Computed values

We ran r2SCAN on MgCd3Hg2Te6 (P3m1) and found that its volume is 35 Å³ per atom.